Computed values

fluorite-type Sn2Pt (110) (Fm-3m), 11.4 Å film / HSE12s+SOC / work function 4.6 eV
Pb2Lu (101) (I4/mmm), 14.5 Å film / r2SCAN / work function 3.9 eV
BaGaAl (P-6m2), (11-20) surface, 13.3 Å film / PBEsol+D3(BJ) / work function 3.1 eV
Y5Ir4Ni (P4/mmm), (110) surface, 7.1 Å film / HSE06 / work function 3.7 eV
RuTaZr (100) (I4mm), 11.1 Å film / r2SCAN / work function 3.9 eV
MoTi3C4 (11-20) (R-3m), 7.6 Å film / HSE06 / work function 4.0 eV
V2NiS4 (001) (C2/m), 10.4 Å film / vdW-DF2 / work function 5.5 eV
Co2NiCu2 (I4mm), (110) surface, 3.5 Å film / HISS (remark: doubtful: the run may have ended in a false, metastable or unconverged electronic or spin state) / work function 4.7 eV